Simulation summary

| Crystal | Space group | System | Theory | Density of states within about 0.4 eV of the Fermi level [states/eV per atom] |
|---|---|---|---|---|
| BaCuF4 | Cmc21 | +2% uniaxial strain along [100] | r2SCAN | 0.309 |